r2SCAN+rVV10 predicts that the V_S + 2F defect close to the a-HfO$_{2}$/1L-WS$_{2}$ interface (1L-WS$_{2}$ side of interface 1, defect-interface separation 1.5 Å) (remark: one site in one model; one charge is only metastable; includes a wider rearrangement of the stack; the same calculation in HSE06 missed its lab check) has a transition level above valence band of monolayer WS2 (+1/0) of -0.22 eV.